Simulation summary

compound & system & functional & remark & E$_{ads}$ before reaction (negative = bound) [eV] \\
\hline
α-cristobalite SiO2(101) with 4.9 single silanols per nm² & reaction Mg-O-H* + SiH3(NiPr2) → Mg-O-SiH3* + HNiPr2 (next cycle's ligand exchange; following O-H* + MgCp2 → O-Mg(C5H5)* + CpH and then O-Mg(C5H5)* + H2O → O-Mg(OH)* + CpH; the grafted Mg is bonded to two O and one OH of the surface), 1.63 nm² cell & HSE06-D3(BJ)//r2SCAN+rVV10 & not checked against measurements; includes a rearrangement of the surface; the reference surface relaxed to a lower form; the starting fragment isn't quite the equation's; the surface rearranged as it relaxed & -1.09 \\